1. Sc,P-codoped polar orthorhombic HfO2 (Pca2₁) with 3.12% Sc and 3.12% P on the cation sites, fully relaxed, one Hf30ScPO64 SQS, uniform shift-across (SA) switching path through Pbcm, O passing through the cation planes: HSE06 on r2SCAN+rVV10 geometries calculated band gap (at the transition state) 5.50 eV
2. Ga-V co-doped m-ZrO2 (P21/c), 9.38 cat% Ga and 9.38 cat% V, zero pressure, one Zr26Ga3V3O64 SQS: hybrid DFT (HSE06) (remark: not checked against measurements) calculated band gap (counting any defect levels) 3.75 eV
3. a (111) superlattice of perovskite SrTiO3 and BaZrO3, 2 and 2 cation planes in turn, stress-free, space group P1: HSE06 on r2SCAN+rVV10 geometries (remark: not checked against measurements) calculated band gap 3.88 eV
4. AlN in the flat-layer P6_3/mmc-type hexagonal structure (planarity imposed), with Li on 4.17% and Si on 8.33% of cation sites, zero pressure, one Al42Si4Li2N48 SQS: DFT (PBEsol) (remark: the same calculation in HSE06 missed its lab check) calculated band gap (counting any defect levels) 3.12 eV
5. perovskite SrZrO3 with 1 Bi and 1 K for Sr per 8 formula units, lowest-energy config. found, stress σ = 0, s.g. P1: DD-PBE0 on r2SCAN+rVV10 geometries (remark: not checked against measurements; functionals give different space groups) calculated band gap 5.42 eV
6. Al,Ta-codoped polar orthorhombic HfO2 (Pca2₁) with 6.25% Al and 6.25% Ta on the cation sites, on a (001) polar-phase template at 0% epitaxial strain, in its own energetically favored orientation, one Hf28Al2Ta2O64 quasirandom configuration: HSE06 on r2SCAN+rVV10 geometries (remark: not checked against measurements) calculated band gap (counting any defect levels) 5.43 eV
7. polar Pca2₁ HfO2 containing Eu on 6.25% of cation sites together with compensating O-site vacancies on 1.56% of O sites, σ = 0, one Hf30Eu2O63 SQS supercell, coherent polarization reversal with polar/spacer layer exchange: HSE06 on r2SCAN+rVV10 geometries (remark: another path to the same state is lower; 4f levels left out) calculated band gap (at the transition state) 5.09 eV
8. Li-Sc co-doped wurtzite ZnO with 8.33% Li and 8.33% Sc on the cation sites, zero pressure, one Zn40Li4Sc4O48 SQS: HSE06 on r2SCAN+rVV10 geometries (remark: this method missed its lab check) calculated band gap (counting any defect levels) 2.77 eV
9. antiparallel (AP) GaSe-type AlTe bilayer, stacked AbbA BaaB from bottom to top, bottom-up stacking notation, uppercase anions: r2SCAN+rVV10 (remark: not checked against measurements) calculated band gap 1.61 eV
10. polar orthorhombic (Pca21) HfO2 with Be on 3.12% of the cation sites and compensating vacancies on 1.56% of the O sites, clamped to the polar phase's (001) plane at -2% biaxial strain, in its own lowest orientation, one quasi-random Hf31BeO63 cell: DFT (r2SCAN) (remark: not checked against measurements) calculated band gap (counting any defect levels) 4.34 eV
11. a 6-layer stack of BN in Ab Bc Ab Ca Ab Bc stacking, sites lettered from the bottom, anions in capitals: DFT (LDA) (remark: not checked against measurements) calculated band gap 4.04 eV
12. monolayer α-In2Se3-type In2SeTe2 whose planes run Se, In, Te, In, Te from the bottom, reversed form, fourfold metal above, in the cell of the polar form with fourfold metal below: DFT (r2SCAN) (remark: not checked against measurements) calculated band gap 0.97 eV